Task: estimate the r2SCAN result for a (111)-oriented AgBi5Nb4O18 surface (Pmc2_1).
Answer: surface energy 0.86 J/m²

Q: What does r²SCAN+rVV10 give for a (-111)-oriented C12As4N12BrF31 surface (P1)?
A: The surface energy is 0.16 J/m².